## InTe (No. 225), -2% uniaxial strain along [111]
r2SCAN results
N(E) within ~0.2 eV of EF: 0.475 states/eV per atom
average vF: 9.526 10⁵ m/s
strain energy: 1.643 meV/atom
axial stress under uniaxial loading (tensile positive): -0.829 GPa

## Ta2GeP (Pc)
MACE-MPA-0 (machine-learned potential) results
θD from the mean sound velocity: 366.3 K

## NaBrF2 (No. 194), at 4 GPa
HSE06 results
wavenumber of the lowest-lying optical phonon at the Brillouin zone centre (negative if imaginary): -50.97 cm-1

## ZnSiN2 (No. 166)
PET-MAD-S 1.6 (machine-learned potential) results
formation energy per atom: -0.50 eV/atom

## HfTiWN3 (I4mm)
PBEsol results
remark: doubtful
N(E) within ~0.2 eV of EF: 0.373 states/eV per atom

## YbNi2Si2 (I4/mmm)
MACE-MPA-0 (machine-learned potential) results
remark: without LO-TO splitting
highest Γ-point phonon frequency: 341 cm-1

## CoPt8 (I4/mmm)
r2SCAN results
wavenumber of the lowest-lying optical phonon at the Brillouin zone centre (negative if imaginary): 92.96 cm-1

## Pt2CuSi (No. 123)
HSE06 results
N(E) within ~0.2 eV of EF: 0.269 states/eV per atom
average vF: 7.443 10⁵ m/s

## SrMg3S4 (Cmmm)
mBJ results
CBM effective mass: 0.39 m₀

## Hf4ZrTiN4 (P2/m)
r2SCAN results
mass per unit volume: 11.14 g/cm3
average nearest-neighbour interatomic distance: 2.230 Å
lattice constant a: 5.530 Å
b-axis lattice constant: 3.191 Å
unit cell dimension c: 7.897 Å
conventional unit-cell parameter β: 103.5 degrees

## Pd2GeSi (No. 26)
r²SCAN+rVV10 results
formation energy per atom: -0.47 eV/atom

## Ba2Ru2RhAuB4 (No. 21)
r2SCAN results
wavenumber of the lowest-lying optical phonon at the Brillouin zone centre (negative if imaginary): 74.64 cm-1